* Sc2Ni4Al3 in Cmce: r²SCAN interband contribution to ε2 at 3 eV 11, interband contribution to ε2 at 5 eV 6.7